DFT results

With rev-vdW-DF2, we obtain for SiH<sub>3</sub>* on Si-terminated NbSi<sub>2</sub>(10-12) a net adsorbate charge (Bader partitioning of the electron density) of -0.17 e, a ΔWF on adsorption, 1.53 nm² per adsorbate of -0.16 eV and a maximum harmonic vibrational wavenumber of the adsorbate of 2159 cm^-1.
With r2SCAN-D4//ωB97X-D3(BJ), we obtain for the gas-phase dissociation Ta(O)Me → TaMe + O (remark: not checked against measurements) a bond dissociation energy (BDE) at 0 K of 8.39 eV.
With DD-RSH-CAM, we obtain for Zr-site In (InZr) in zircon-type ZrSiO<sub>4</sub> (remark: a lower state may be missing; a charge may not be stable; this method missed its lab check) a (0/-) acceptor level above the valence band of 1.58 eV and a (0/-) acceptor level below the conduction band of 6.40 eV.
Calculations on H2 adsorbed on a full inhibitor layer of trichloro(propyl)silane (bound by Si(nPr)Cl3 + H* → SiC3H7Cl2* + HCl; 2.7 per nm²) on amorphous Al2O3 with 7.2 OH per nm² (1.11 nm² cell) with transition-state theory on ωB97M-V//r2SCAN+rVV10 (remark: r2SCAN+rVV10 missed its lab check on layers' densities and losses; one patch of a glass that a learned potential made; the slab has a lower form) yield an Arrhenius activation energy E<sub>a</sub>,des for desorption of the intact molecule, T = 250 °C of 0.05 eV, a log10 k<sub>des</sub> (k<sub>des</sub> in s⁻¹) for desorption of the intact molecule at 150 °C of 12.1, a log10 k<sub>des</sub> (k<sub>des</sub> in s⁻¹) for desorption of the intact molecule at 250 °C of 12.2, a log10 k<sub>des</sub> (k<sub>des</sub> in s⁻¹) for desorption of the intact molecule at 350 °C of 12.3 and a log10 k<sub>des</sub> (k<sub>des</sub> in s⁻¹) for desorption of the intact molecule at 450 °C of 12.3.